DFT results

| crystal | case | theory | remark | result |
|---|---|---|---|---|
| hydroxylated anatase TiO2(001), with 4.7 terminal OH per nm² | Ti atom (in Br2HOTi; bonded to O and 2 Br, and to 2 O of the surface) of the adsorbed product of the step O-TiBr3* + H2O → O-TiBr2(OH)* + HBr (earlier: TiBr4 binds at O-H and loses Br as HBr), coverage 0.78 per nm² | HSE06 ΔSCF on r2SCAN+rVV10 geometries | not checked against measurements; the real surface's full reconstruction is left out; the product may have lower forms; less sure for a transition metal in a compound | E_B(Ti 2p3/2) − E_B(Ti 2p3/2 of Ti bonded to 4 Br in gas-phase TiBr4) -1.11 eV |
| clean TiN(100) slab | surface Ti atom (bonded to 5 N, and to S of the adsorbate; level with the adsorbate-free surface's top heavy atom; one of 2 alike) beside the adsorbed product of the step H2S → SH* + H* (H2S dissociates at a bond to H), adsorbed at a surface density of 0.86 × 10¹⁴ per cm² | RPBE ΔSCF on r2SCAN+rVV10 geometries | its lab check passed, but had no case like this; the product may have lower forms | ΔBE(Ti 2p3/2) vs. the substrate peak 0.25 eV |